Calculated properties

Formula	System	Functional	Remark	Thermochemical threshold energy at 0 K [eV]
gas-phase dissociative ionization e⁻ + As(SiMe3)Cl2 → As(SiMe3)Cl⁺ (rearranged) + Cl + 2 e⁻	-	B2GP-PLYP-D3(BJ)//ωB97X-D3(BJ)	not checked against measurements	10.96
the gas-phase dissociative electron attachment e⁻ + SiF(NH2) → SiF⁻ + NH2	-	CCSD(T)//ωB97X-D3(BJ)	not checked against measurements	3.80
gas-phase dissociative ionization e⁻ + W(NtBu) → W + NtBu⁺ (rearranged) + 2 e⁻	-	r2SCAN-D4//ωB97X-D3(BJ)	not checked against measurements; a ground state's spin is unsure	10.78
gas-phase dissociative electron attachment e⁻ + SnMe3(SiCl3) → SnMe3 + SiCl3⁻	-	ωB97M-V//ωB97X-D3(BJ)	not checked against measurements	0.03
the gas-phase ion-pair formation e⁻ + CoCp(CO)(PH3) → CoCp(PH3)⁻ + CO⁺ + e⁻	-	B2GP-PLYP-D3(BJ)//ωB97X-D3(BJ)	not checked against measurements; the double hybrid and the other functionals disagree; spin-contaminated; an electronic state is unsure	16.97
gas-phase reaction e + Ge(OH)3 → OH⁺ + Ge(OH)2 + 2e	-	PBE0-D3(BJ)//ωB97X-D3(BJ)	not checked against measurements	15.04
the gas-phase dissociative ionization e⁻ + Mo(C4H6)(CO)2 → Mo(CO)2⁺ + 1,3-C4H6 + 2 e⁻	ligand: butadiene	ωB97M-V//ωB97X-D3(BJ)	not checked against measurements; far from the other functionals	9.59
loss of O⁻ from Co(O)H on gas-phase electron attachment to leave neutral CoH	-	B2GP-PLYP-D3(BJ)//ωB97X-D3(BJ)	not checked against measurements; spin-contaminated; an electronic state is unsure	3.25
gas-phase EI fragmentation pathway SiCl(OH)3 + e⁻ → [SiCl(OH)2]⁺ + OH + 2e⁻	-	ωB97M-V//ωB97X-D3(BJ)	not checked against measurements	12.82
gas-phase dissociative ionization e⁻ + SnMe2F2 → SnMeF2 + CH3⁺ + 2 e⁻	-	r2SCAN-D4//ωB97X-D3(BJ)	not checked against measurements	12.79
the gas-phase dissociative ionization e⁻ + NbO2(OH) → NbO2 + OH⁺ + 2 e⁻	-	CCSD(T)//ωB97X-D3(BJ)	not checked against measurements; some of this molecule's thresholds have a large triples correction	17.84
the gas-phase dissociative electron attachment e⁻ + SiFClI2 → SiFI2⁻ + Cl	-	CCSD(T)//ωB97X-D3(BJ)	not checked against measurements	1.42